DFT results

MgSc3Cu2 (space group P4/mmm, tetragonal) / r2SCAN meta-GGA / ρ_0λ along c 16.09 10⁻¹⁶ Ω m²
BaAu3In (space group I4mm) / r²SCAN+SOC / electronic density of states near the Fermi level (within about 0.2 eV) 0.407 states/eV per atom